Relaxed structures from a DFT study of the reaction Co(acac)2* → Co(CH3C(O)CHC(CH2)O)(acac)* + H* on Si-terminated CoSi2(111) precovered with 4.7 I per nm²

They can include metastable forms and reference structures, such as a clean host or a free molecule. Learned potentials proposed many of the starting structures, and made any amorphous part.

A slab (Co48I7Si96), relaxed in rev-vdW-DF2 with the first 72 atoms held:
151
Lattice="13.1029 0 0 -6.5515 11.3475 0 0 0 30" pbc="T T F"
Si 4.368 0 6
Si 10.919 0 6
Si 1.092 1.891 6
Si 7.643 1.891 6
Si -2.184 3.783 6
Si 4.368 3.783 6
Si 1.092 5.674 6
Si 7.643 5.674 6
Si -2.184 7.565 6
Si 4.368 7.565 6
Si -5.46 9.456 6
Si 1.092 9.456 6
Co 2.184 0 6.772
Co 8.735 0 6.772
Co -1.092 1.891 6.772
Co 5.46 1.891 6.772
Co 2.184 3.783 6.772
Co 8.735 3.783 6.772
Co -1.092 5.674 6.772
Co 5.459 5.674 6.772
Co -4.368 7.565 6.772
Co 2.184 7.565 6.772
Co -1.092 9.456 6.772
Co 5.459 9.456 6.772
Si 0 0 7.544
Si 6.551 0 7.544
Si 3.276 1.891 7.544
Si 9.827 1.891 7.544
Si 0 3.783 7.544
Si 6.551 3.783 7.544
Si -3.276 5.674 7.544
Si 3.276 5.674 7.544
Si 0 7.565 7.544
Si 6.551 7.565 7.544
Si -3.276 9.456 7.544
Si 3.276 9.456 7.544
Si 2.184 0 9.088
Si 8.735 0 9.088
Si -1.092 1.891 9.088
Si 5.46 1.891 9.088
Si 2.184 3.783 9.088
Si 8.735 3.783 9.088
Si -1.092 5.674 9.088
Si 5.459 5.674 9.088
Si -4.368 7.565 9.088
Si 2.184 7.565 9.088
Si -1.092 9.456 9.088
Si 5.459 9.456 9.088
Co 0 0 9.861
Co 6.551 0 9.861
Co 3.276 1.891 9.861
Co 9.827 1.891 9.861
Co 0 3.783 9.861
Co 6.551 3.783 9.861
Co -3.276 5.674 9.861
Co 3.276 5.674 9.861
Co 0 7.565 9.861
Co 6.551 7.565 9.861
Co -3.276 9.456 9.861
Co 3.276 9.456 9.861
Si 4.368 0 10.633
Si 10.919 0 10.633
Si 1.092 1.891 10.633
Si 7.643 1.891 10.633
Si -2.184 3.783 10.633
Si 4.368 3.783 10.633
Si 1.092 5.674 10.633
Si 7.643 5.674 10.633
Si -2.184 7.565 10.633
Si 4.368 7.565 10.633
Si -5.46 9.456 10.633
Si 1.092 9.456 10.633
Si 0.008 0.017 12.173
Si 6.541 0.015 12.172
Si 3.267 1.912 12.178
Si 9.824 1.874 12.177
Si -0.007 3.764 12.176
Si 6.533 3.792 12.173
Si 3.291 5.679 12.177
Si 9.824 5.658 12.177
Si 0.006 7.548 12.167
Si 6.567 7.574 12.177
Si -3.281 9.478 12.177
Si 3.294 9.457 12.173
Co 7.63 1.907 12.944
Co 1.1 5.648 12.928
Co -2.186 7.569 12.898
Co 1.089 9.455 12.888
Co 4.363 0.024 12.961
Co 1.091 1.901 13.004
Co 4.362 3.797 12.999
Co 10.912 3.755 12.955
Co 7.641 5.668 12.958
Co 4.396 7.574 12.961
Co -5.463 9.478 12.965
Co 4.388 11.342 12.969
Si 2.194 0.015 13.741
Si 5.454 1.904 13.738
Si 8.732 3.775 13.722
Si -1.099 5.667 13.664
Si 5.468 5.69 13.747
Si -4.358 7.571 13.682
Si 2.189 7.563 13.656
Si -1.097 9.457 13.675
Si 2.177 11.339 13.662
Si 12.007 1.879 13.76
Si 2.182 3.789 13.762
Si 5.469 9.458 13.757
Si 7.628 1.869 15.22
Si 10.893 3.758 15.235
Si 1.054 5.673 15.207
Si 7.677 5.672 15.237
Si -2.152 7.557 15.171
Si 4.344 7.588 15.248
Si 1.051 9.421 15.154
Si -5.443 9.465 15.244
Si -2.153 11.34 15.247
Si 1.067 1.91 15.292
Si 4.337 3.82 15.281
Si 4.327 11.309 15.251
Co 2.135 7.557 15.945
Co -1.112 5.661 15.965
Co -4.352 7.57 16.004
Co -1.094 9.441 16.001
Co 2.149 11.321 15.957
Co 2.235 0.003 16.094
Co 5.509 1.917 16.098
Co 12.022 1.862 16.147
Co 8.778 3.765 16.08
Co 5.483 5.703 16.112
Co 2.199 3.79 16.16
Co 5.447 9.445 16.154
Si 6.584 3.811 16.542
Si 9.764 1.8 16.602
Si 3.309 1.892 16.573
Si -0.058 3.845 16.62
Si -3.221 5.746 16.63
Si 3.216 5.769 16.624
Si 6.647 7.579 16.59
Si -3.212 9.379 16.635
Si -6.525 11.318 16.581
Si 0.041 11.257 16.636
Si -0.016 7.554 16.67
Si 3.122 9.429 16.655
I 4.939 1.659 18.704
I 11.311 1.943 18.719
I 1.466 3.928 18.748
I 8.159 3.964 18.686
I 4.825 5.699 18.72
I 4.675 9.448 18.749
I -4.951 11.101 18.712
